DFT results

Crystal & Space group & Theory & Result \\
\hline
LiFeS2 & R3m & r2SCANh & r2SCANh band gap 1.70 eV \\
NiSc4BN4 & P4/nmm & GGA-PBE & magnetic moment 0.00 μ_B/atom \\